Simulation summary

| formula | symmetry | case | functional | remark | RPBE activation energy for CO* dissociation [eV] | final-state energy E$_{FS}$ for CO dissociation (adjacent fragments, RPBE) [eV] |
|---|---|---|---|---|---|---|
| RuMnLu | Imma, orthorhombic | (101) face | RPBE | on (101), C next to Lu, Mn and Ru, O to Lu and Mn | 0.79 | -2.86 |